monoclinic HfO2 (space group P21/c), La on Hf's site next to La on Hf's site, charge -1, spin 1/2, about C1 symmetry, nucleus: O with 2 Hf at 2.08 to 2.12 Å and 2 La at 2.38 to 2.39 Å, 2.52 Å from the atom with the most spin; DFT-HSE06 (remark: this charge is never the stable one; the sign means little, as η is near 1); ¹⁷O NQCC 1.20 MHz; asymmetry of the EFG tensor 0.98